Task: estimate the r2SCAN result for an O guest atom in an interstitial hole of the asymmetric 70° (10 -6 -4 1)/(8 -6 -2 -9) grain boundary of A3 (hcp) Ru (137 sites prescreened with a machine-learned potential, this one at rank 85 from the most stable, 0.99 solute atoms per square nanometre) (remark: not checked against measurements).
Answer: segregation energy, E_seg = E(segregated) − E(most stable site in bulk Ru) -0.86 eV